First-principles data

At the B3PW91 level, monoclinic Al3GaAs2Sb2 [#5] (remark: doubtful: it includes the strain energy of another functional's geometry) shows an energy relative to the composition-weighted average of Al2AsSb and Ga2AsSb in their I-42d forms of 2.162 meV atom⁻¹.